Relaxed structures from a DFT study of Ga on Cd's site at the I2 stacking fault on (0001) in CdSe (P63mc)

They can include metastable forms, forms that only their symmetry keeps from distorting, and reference structures, such as a clean host or a free molecule. Many lattices were held, and may come from another functional. Learned potentials proposed many of the starting structures, and made any amorphous part.

A periodic cell with the fault and a point defect at one site (95 Cd, 1 Ga and 96 Se atoms, charge +1), relaxed in r2SCAN:
192
Lattice="13.0401 -7.5287 0 0 15.0574 0 -2.1733 -1.2548 28.355" pbc="T T T"
Cd 6.539 -3.775 0.004
Cd 10.912 -3.764 0.018
Ga -0.001 0.001 0.002
Cd 4.326 -0.04 0.019
Cd 2.129 3.767 0.02
Cd 6.501 3.753 0.005
Cd 10.842 3.803 0.019
Cd 8.715 7.489 0.019
Cd 0.001 7.55 0.005
Cd 2.199 11.33 0.019
Se -0.002 0.001 2.456
Se 8.693 0.001 2.649
Se 4.347 7.529 2.649
Se 6.523 -3.765 2.66
Se 10.872 -3.757 2.664
Se 4.349 -0.008 2.665
Se 2.167 3.77 2.665
Se 6.518 3.763 2.661
Se 10.859 3.767 2.665
Se 0 7.532 2.66
Se 8.691 7.521 2.665
Se 2.181 11.295 2.665
Cd 10.852 -6.264 3.511
Cd 2.186 1.262 3.51
Cd 0 12.533 3.509
Cd 4.358 -2.516 3.566
Cd 8.686 -2.502 3.553
Cd 10.865 1.246 3.553
Cd 6.529 1.257 3.552
Cd 0 5.033 3.566
Cd 4.353 5.026 3.553
Cd 8.682 5.013 3.566
Cd 2.176 8.774 3.553
Cd 6.511 8.786 3.553
Se 10.886 -6.283 6.162
Se 4.349 -2.509 6.214
Se 8.696 -2.509 6.206
Se 2.155 1.245 6.161
Se 6.518 1.255 6.206
Se 10.868 1.259 6.206
Se 0 5.023 6.214
Se 4.345 5.019 6.206
Se 8.692 5.02 6.214
Se 2.175 8.787 6.206
Se 6.523 8.784 6.206
Se 0.001 12.571 6.161
Cd 6.525 -3.765 7.101
Cd 10.868 -3.775 7.082
Cd 0.001 0.002 7.112
Cd 4.336 0.007 7.082
Cd 8.694 0.002 7.099
Cd 2.173 3.754 7.082
Cd 6.516 3.763 7.1
Cd 10.877 3.772 7.082
Cd 0.001 7.535 7.101
Cd 4.348 7.53 7.1
Cd 8.704 7.536 7.082
Cd 2.164 11.301 7.082
Se 10.866 -3.768 9.741
Se 4.341 0.004 9.741
Se 2.173 3.76 9.741
Se 10.871 3.767 9.741
Se 8.697 7.533 9.741
Se 2.169 11.297 9.741
Se 6.52 -3.763 9.757
Se 0 0.002 9.757
Se 8.693 0.002 9.756
Se 6.52 3.766 9.756
Se 0 7.53 9.757
Se 4.347 7.529 9.756
Cd 10.863 -6.271 10.64
Cd 4.342 -2.506 10.628
Cd 8.696 -2.509 10.634
Cd 2.176 1.258 10.643
Cd 6.515 1.254 10.634
Cd 10.867 1.259 10.635
Cd 0 5.016 10.629
Cd 4.343 5.017 10.634
Cd 8.698 5.023 10.627
Cd 2.174 8.788 10.634
Cd 6.523 8.783 10.635
Cd 0 12.546 10.639
Se 10.867 -6.272 13.298
Se 4.348 -2.509 13.291
Se 8.696 -2.506 13.295
Se 2.173 1.256 13.301
Se 6.516 1.254 13.295
Se 10.867 1.258 13.296
Se 0 5.022 13.291
Se 4.343 5.018 13.295
Se 8.694 5.021 13.289
Se 2.176 8.787 13.295
Se 6.522 8.784 13.297
Se 0 12.55 13.297
Cd 8.693 -5.015 14.176
Cd 2.177 -1.256 14.176
Cd 6.52 -1.255 14.177
Cd 10.868 -1.251 14.18
Cd -0.001 2.515 14.176
Cd 4.347 2.511 14.184
Cd 8.69 2.511 14.171
Cd 2.172 6.277 14.177
Cd 6.518 6.272 14.172
Cd 10.865 6.274 14.176
Cd 0.002 10.039 14.175
Cd 4.349 10.041 14.18
Se 8.694 -5.015 16.842
Se 2.175 -1.258 16.841
Se 6.519 -1.255 16.843
Se 10.866 -1.255 16.847
Se -0.002 2.514 16.841
Se 8.688 2.509 16.838
Se 2.172 6.274 16.843
Se 6.517 6.271 16.838
Se 10.865 6.274 16.842
Se 0.003 10.037 16.841
Se 4.345 10.039 16.847
Se 4.346 2.51 16.851
Cd 6.52 -3.764 17.724
Cd 10.865 -3.765 17.729
Cd 0.003 0.003 17.708
Cd 4.346 -0.002 17.724
Cd 8.692 0.002 17.722
Cd 2.171 3.766 17.724
Cd 6.521 3.765 17.729
Cd 10.865 3.759 17.707
Cd 0 7.53 17.724
Cd 4.347 7.528 17.722
Cd 8.688 7.531 17.708
Cd 2.171 11.293 17.729
Se 6.526 -3.765 20.396
Se 10.866 -3.768 20.403
Se 0.007 0.004 20.381
Se 4.343 -0.006 20.397
Se 8.69 0.006 20.395
Se 2.167 3.764 20.397
Se 6.523 3.766 20.403
Se 10.866 3.756 20.38
Se 0.002 7.534 20.396
Se 4.35 7.524 20.395
Se 8.686 7.533 20.382
Se 2.169 11.295 20.403
Cd 10.866 6.273 21.203
Cd 8.693 -5.025 21.275
Cd 2.168 -1.253 21.276
Cd 6.52 -1.255 21.266
Cd 10.866 -1.251 21.254
Cd -0.001 2.504 21.275
Cd 4.343 2.508 21.254
Cd 8.698 2.513 21.275
Cd 2.173 6.274 21.266
Cd 6.524 6.276 21.275
Cd -0.005 10.041 21.275
Cd 4.349 10.036 21.254
Se 6.52 -1.255 23.942
Se 10.867 -1.254 23.928
Se 4.346 2.508 23.928
Se 2.174 6.274 23.942
Se 10.867 6.273 23.887
Se 4.348 10.037 23.928
Se 8.691 -5.038 23.957
Se 2.158 -1.244 23.957
Se 0.003 2.489 23.957
Se 8.712 2.516 23.957
Se 6.535 6.285 23.957
Se -0.018 10.045 23.957
Cd 6.516 -3.766 24.809
Cd 10.867 -3.762 24.785
Cd -0.033 -0.02 24.806
Cd 4.348 0.003 24.809
Cd 8.696 -0.004 24.809
Cd 2.178 3.763 24.809
Cd 6.518 3.762 24.785
Cd 10.867 3.801 24.807
Cd -0.002 7.525 24.809
Cd 4.345 7.533 24.81
Cd 8.725 7.51 24.803
Cd 2.175 11.291 24.785
Se 6.555 -3.791 27.479
Se 10.867 -3.744 27.456
Se -0.169 -0.098 27.543
Se 4.307 -0.017 27.479
Se 8.7 0.043 27.479
Se 2.14 3.737 27.479
Se 6.502 3.754 27.456
Se 10.868 3.959 27.543
Se 8.861 7.432 27.54
Se 4.387 7.513 27.48
Se -0.005 7.571 27.479
Se 2.192 11.283 27.456
Cd 6.521 -1.255 28.342
Cd 2.174 6.273 28.342
